compound & symmetry & theory & result \\
\hline
tetragonal CrHfN2 & P4/mmm, No. 123 & SevenNet-l3i5 (machine-learned potential) & arithmetic mean of the Voigt and Reuss shear moduli 73.99 GPa; Hill-averaged Young's modulus 201.3 GPa; stiffness matrix element C11 330.9 GPa; stiffness matrix element C12 193.4 GPa; stiffness matrix element C13 170.1 GPa; stiffness matrix element C33 446.5 GPa \\
Sn2Ge3Si3 & Cm & PET-MAD-S 1.6 (machine-learned potential) & arithmetic mean of the Voigt and Reuss shear moduli 36.99 GPa; Hill-averaged Young's modulus 92.81 GPa \\